Computed values

r²SCAN gives Ga2Si2O7 [P2_1/c, #14] a lattice thermal conductivity along the most conductive direction at 300 K (BTE, r2SCAN) of 11.51 W m-1 K-1.
r²SCAN predicts that fergusonite yttrium tantalate [C2/c, #15] has a lattice thermal conductivity along the most conductive direction at 300 K (BTE, r2SCAN) of 6.47 W m-1 K-1.